KLi<sub>3</sub>Np<sub>2</sub>S<sub>6</sub> (#12); hybrid DFT (HSE06); calculated least direct gap: 2.22 eV
Zr<sub>8</sub>N<sub>5</sub> (#115); DFT (r2SCAN); elastic constant (C11): 297 GPa; elastic constant (C12): 189 GPa; elastic constant (C13): 115 GPa; elastic constant (C33): 308 GPa; elastic constant (C44): 113 GPa; elastic constant (C66): 63.3 GPa
Hg2GeSe4 (I-4); r2SCAN + spin-orbit coupling; r2SCAN gap with the coupling: 0.69 eV; vs experiment: band gap 1.17 eV (low-temperature tetragonal)
EuRu<sub>2</sub>P<sub>2</sub> (#139); DFT (r2SCAN); net moment: 1.37 μB/atom